formula  symmetry  case  functional  remark  substitution energy [eV]
Al5Mo  P6_322, No. 182  substitutional Bi on the Mo site, 1-in-8 replacement  r2SCAN+SOC  doubtful: it includes the strain energy of another functional's geometry  5.44
Mo6Nb5Ta  C2/m, No. 12  substitutional Ti on the Nb site (site 3 of 3), 1-in-10 replacement  PBEsol  -  0.10
NbIr  P4/mmm  Ga substituting for Nb, 1 in 16  r2SCAN  -  0.29
orthorhombic BaO3Ti  -  substitutional Na on the Ti site, 1-in-8 replacement  PBEsol  doubtful  10.38